DFT results

Q: What does PET-OMAD-S (machine-learned potential) give for CoPSe [P213]?
A: The modulus of rigidity (Hill average) is 108.3 GPa, the Hill Young's modulus EH is 260.6 GPa, the elastic modulus C11 is 325.2 GPa, the elastic modulus C12 is 56.63 GPa, the elastic modulus C44 is 93.75 GPa and the Poisson's ratio (Hill) is 0.203.

Task: estimate the DFT-PBEsol result for ScMg2N [R-3m, rhombohedral] (in the Mg2InN lattice).
Answer: modulus of rigidity (Hill average) 28.99 GPa, Hill Young's modulus EH 76.49 GPa, elastic modulus C11 158.8 GPa, elastic modulus C12 41.99 GPa, elastic modulus C13 33.06 GPa and elastic modulus C33 111.2 GPa

Task: estimate the DFT-PBEsol result for AlCo2Fe2 [R-3m, rhombohedral].
Answer: modulus of rigidity (Hill average) 100.5 GPa, Hill Young's modulus EH 258.0 GPa, elastic modulus C11 385.8 GPa, elastic modulus C12 130.2 GPa, elastic modulus C13 93.41 GPa and elastic modulus C33 388.1 GPa

Q: What does SevenNet-l3i5 (machine-learned potential) give for Zn4Ir3 [R-3m, rhombohedral]?
A: The modulus of rigidity (Hill average) is 50.99 GPa, the Hill Young's modulus EH is 139.8 GPa, the elastic modulus C11 is 272.5 GPa, the elastic modulus C12 is 156.4 GPa, the elastic modulus C13 is 115.6 GPa and the elastic modulus C33 is 307.7 GPa.

Task: estimate the PET-MAD-S 1.6 (machine-learned potential) result for Rb2Cd2SbBi [P4mm, tetragonal].
Answer: modulus of rigidity (Hill average) 11.69 GPa, Hill Young's modulus EH 29.35 GPa, elastic modulus C11 41.34 GPa, elastic modulus C12 7.26 GPa, elastic modulus C13 13.16 GPa and elastic modulus C33 30.58 GPa

Task: estimate the PET-OMat-S (machine-learned potential) result for NbZrC2 [P-3m1, trigonal].
Answer: modulus of rigidity (Hill average) 164.5 GPa, Hill Young's modulus EH 403.9 GPa, elastic modulus C11 458.1 GPa, elastic modulus C12 133.4 GPa, elastic modulus C13 150.4 GPa and elastic modulus C33 438.7 GPa
When Zr0.5Nb0.5C (alloy, Fm-3m) is measured, the Young's modulus is 451 GPa (before irradiation).

Task: estimate the SevenNet-l3i5 (machine-learned potential) result for MgGeTeO6 [P312, trigonal] (in the CdGeTeO6 lattice).
Answer: modulus of rigidity (Hill average) 37.19 GPa, Hill Young's modulus EH 94.97 GPa, elastic modulus C11 208.3 GPa, elastic modulus C12 81.34 GPa, elastic modulus C13 11.27 GPa and elastic modulus C33 93.33 GPa

Q: What does PET-OMAD-S (machine-learned potential) give for Sn3Pd4Hf [R-3m, rhombohedral]?
A: The modulus of rigidity (Hill average) is 20.31 GPa, the Hill Young's modulus EH is 57.14 GPa, the elastic modulus C11 is 173.7 GPa, the elastic modulus C12 is 104.5 GPa, the elastic modulus C13 is 83.20 GPa and the elastic modulus C33 is 97.87 GPa.

Task: estimate the PET-MAD-S 1.6 (machine-learned potential) result for Na3SbTe4 [Cmmm, orthorhombic] (remark: doubtful: it relaxed to a cell whose proportions differ from the given one's by over 8%).
Answer: modulus of rigidity (Hill average) 15.10 GPa, Hill Young's modulus EH 39.17 GPa, Poisson's ratio (Hill) 0.297, polycrystalline longitudinal sound velocity 3.260 km/s, polycrystalline transverse sound velocity 1.751 km/s and Debye temperature ΘD from the average sound velocity 188.3 K

Q: What does DFT-r2SCAN give for Cd3BeSe2Te2 [Pmm2, orthorhombic]?
A: The modulus of rigidity (Hill average) is 18.13 GPa, the Hill Young's modulus EH is 48.57 GPa, the Poisson's ratio (Hill) is 0.339, the polycrystalline longitudinal sound velocity is 3.679 km/s and the polycrystalline transverse sound velocity is 1.815 km/s.

Q: What does PET-OMat-S (machine-learned potential) give for Pb2Cu2Mg3P4 [P-3m1, trigonal]?
A: The modulus of rigidity (Hill average) is 25.41 GPa, the Hill Young's modulus EH is 65.59 GPa, the elastic modulus C11 is 117.4 GPa, the elastic modulus C12 is 56.07 GPa, the elastic modulus C13 is 25.35 GPa and the elastic modulus C33 is 61.00 GPa.

Task: estimate the WC result for Cd2SrN2 [P-3m1, trigonal].
Answer: modulus of rigidity (Hill average) 55.10 GPa, Hill Young's modulus EH 140.1 GPa, elastic modulus C11 182.3 GPa, elastic modulus C12 64.36 GPa, elastic modulus C13 72.19 GPa and elastic modulus C33 141.2 GPa

Task: estimate the PET-OMat-S (machine-learned potential) result for Ti2Tl3 [Fdd2].
Answer: modulus of rigidity (Hill average) 23.08 GPa, Hill Young's modulus EH 61.84 GPa, Poisson's ratio (Hill) 0.340, polycrystalline longitudinal sound velocity 2.986 km/s, polycrystalline transverse sound velocity 1.472 km/s and Debye temperature ΘD from the average sound velocity 175.3 K

Task: estimate the MEAM (force field) result for FeCo3Mn4 [P4/mmm, tetragonal].
Answer: modulus of rigidity (Hill average) 40.53 GPa, Hill Young's modulus EH 112.7 GPa, elastic modulus C11 181.8 GPa, elastic modulus C12 171.7 GPa, elastic modulus C13 157.5 GPa and elastic modulus C33 207.4 GPa

Task: estimate the PET-OMat-S (machine-learned potential) result for Cu2RhIrMo4 [P4/mmm, tetragonal].
Answer: modulus of rigidity (Hill average) 85.58 GPa, Hill Young's modulus EH 228.6 GPa, elastic modulus C11 287.1 GPa, elastic modulus C12 238.2 GPa, elastic modulus C13 176.5 GPa and elastic modulus C33 328.1 GPa

Task: estimate the DFT-PBEsol result for SC16 GaAs.
Answer: modulus of rigidity (Hill average) 44.14 GPa, Hill Young's modulus EH 109.0 GPa, elastic modulus C11 123.8 GPa, elastic modulus C12 40.56 GPa, elastic modulus C44 45.92 GPa and Vickers hardness (empirical model) 6.665 GPa
As measured, GaAs (F-43m) has a shear modulus of 47 GPa (polycrystal, 298 K) and a Young's modulus of 117 GPa. As measured, GaAs (sphalerite, F-43m) has a Vickers hardness of 7.5 GPa (50 g load).

Q: What does PET-OMat-S (machine-learned potential) give for Co3Ir3W2 [P-6m2, hexagonal]?
A: The modulus of rigidity (Hill average) is 161.7 GPa, the Hill Young's modulus EH is 410.7 GPa, the elastic modulus C11 is 533.2 GPa, the elastic modulus C12 is 183.2 GPa, the elastic modulus C13 is 174.9 GPa and the elastic modulus C33 is 548.9 GPa.

Q: What does DFT-PBEsol give for beta-Pu2O3?
A: The modulus of rigidity (Hill average) is 48.00 GPa, the Hill Young's modulus EH is 130.4 GPa, the elastic modulus C11 is 233.7 GPa, the elastic modulus C12 is 146.5 GPa, the elastic modulus C13 is 115.3 GPa and the elastic modulus C33 is 180.4 GPa.

Task: estimate the MEAM (force field) result for Co8Cr [I4/mmm, tetragonal].
Answer: modulus of rigidity (Hill average) 77.55 GPa, Hill Young's modulus EH 205.5 GPa, elastic modulus C11 306.9 GPa, elastic modulus C12 128.7 GPa, elastic modulus C13 152.2 GPa and elastic modulus C33 279.1 GPa

Task: estimate the PET-OMat-S (machine-learned potential) result for CoNiAs [F-43m].
Answer: modulus of rigidity (Hill average) 54.37 GPa, Hill Young's modulus EH 146.8 GPa, elastic modulus C11 212.5 GPa, elastic modulus C12 137.9 GPa, elastic modulus C44 69.97 GPa and Poisson's ratio (Hill) 0.350

Q: What does EAM (force field) give for Al4Cu5 [I4/mmm, tetragonal]?
A: The modulus of rigidity (Hill average) is 64.94 GPa, the Hill Young's modulus EH is 172.6 GPa, the elastic modulus C11 is 300.4 GPa, the elastic modulus C12 is 71.87 GPa, the elastic modulus C13 is 145.0 GPa and the elastic modulus C33 is 196.2 GPa.

Task: estimate the DFT-PBEsol result for AlLiC4N4 [P-43m, cubic].
Answer: modulus of rigidity (Hill average) 3.10 GPa, Hill Young's modulus EH 8.93 GPa, elastic modulus C11 27.36 GPa, elastic modulus C12 24.11 GPa and elastic modulus C44 4.77 GPa

Task: estimate the PET-OMat-S (machine-learned potential) result for Nb6Pd3Au [Amm2].
Answer: modulus of rigidity (Hill average) 49.55 GPa, Hill Young's modulus EH 135.6 GPa, Poisson's ratio (Hill) 0.368, polycrystalline longitudinal sound velocity 4.802 km/s, polycrystalline transverse sound velocity 2.196 km/s and Debye temperature ΘD from the average sound velocity 284.6 K

Task: estimate the PET-OMat-S (machine-learned potential) result for Co3Ir3Ta2 [Pm, monoclinic].
Answer: modulus of rigidity (Hill average) 134.3 GPa, Hill Young's modulus EH 345.7 GPa, Poisson's ratio (Hill) 0.287, polycrystalline longitudinal sound velocity 5.156 km/s, polycrystalline transverse sound velocity 2.819 km/s and Debye temperature ΘD from the average sound velocity 391.2 K